Calculated properties

compound  space group  system  functional  result
MoW2Nb2 (110) surface  No. 42  9.1 Å thick film  r2SCAN+SOC  density of states within about 0.2 eV of the Fermi level 0.788 states/eV per atom
GaCuMn (11-20) surface  No. 187  6.1 Å thick film  BEEF-vdW  density of states within about 0.2 eV of the Fermi level 0.634 states/eV per atom; spin polarisation near the Fermi level -38.24 %; largest spin moment on one atom 3.371 μB
Nb5HfC4 (100) surface  No. 12  13.2 Å thick film  mBEEF  density of states within about 0.2 eV of the Fermi level 0.543 states/eV per atom
NiIrY2  No. 11  -  DFT (LDA)  density of states within about 0.2 eV of the Fermi level 0.585 states/eV per atom